When an F atom (bonded to C; one of 6 alike) of intact adsorbed hexafluoroacetylacetone (enol) on bare Si(100) slab with p(2×2) dimer buckling (adsorbate coverage of 0.85 per nm²) is calculated with HSE06 ΔSCF on r2SCAN+rVV10 geometries (remark: not checked against measurements), the F 1s binding energy shift relative to F bonded to C in gas-phase hexafluoroacetylacetone (1.34 Å from its heavy neighbor) is -1.42 eV. We ran r2SCAN ΔSCF on r2SCAN+rVV10 geometries on an F atom (bonded to Si of the surface) of reacted ClF3 (split into ClF2HO (with OH from the slab, with no bond to the surface) and F (on Si)) on low-cristobalite SiO₂ (101) facet terminated by single silanols at 4.9/nm² (adsorbate coverage of 0.61 per nm²) (remark: not checked against measurements; other products may be lower) and found that its chemical shift ΔEb of the F 1s photoelectron line against its mean position for the different Cl-bonded F atoms in ClF₃ vapour is -0.63 eV, its initial-state part of the F 1s shift (relative to F bonded to Cl in gaseous ClF3, the mean over its unlike such atoms) is -0.78 eV and its final-state (screening) part of the F 1s shift (relative to F bonded to Cl in gaseous ClF3, the mean over its unlike such atoms) is 0.15 eV. We ran r2SCAN ΔSCF on r2SCAN+rVV10 geometries on an F atom (bonded to C; one of 2 alike) of intact adsorbed CHF3 on hydroxylated (1̄11) surface of monoclinic HfO₂ with 2.3 terminal and 2.3 bridging OH groups per nm² (adsorbate coverage of 0.76 per nm²) (remark: not checked against measurements) and found that its F 1s core-electron binding energy shift (ΔCEBE) relative to F bound to C in an isolated CHF₃ molecule is -0.84 eV, its initial-state component of the F 1s binding energy shift with respect to F bound to C in gaseous CHF₃ is 0.33 eV and its final-state term of ΔBE(F 1s) vs. gas-phase CHF₃ (reference F bonded to C) is -1.17 eV. We ran r2SCAN ΔSCF on interstitial F next to interstitial O in diamond-cubic Ge (space group Fd-3m) (at the measured lattice, charge -1, atom: F with 4 Ge at 2.13 to 2.72 Å and 1 O at 2.63 Å, part of the defect) (remark: such values missed their lab check, which had only other elements; one k-point can split like atoms by about 0.3 eV) and found that its F 1s core-level shift with respect to the fluorine interstitial in the -1 charge state is 0.33 eV, its F 1s initial-state CLS vs. F_i (q = -1) is 0.20 eV and its final-state component of the F 1s CLS (vs. F_i with q = -1) is 0.13 eV.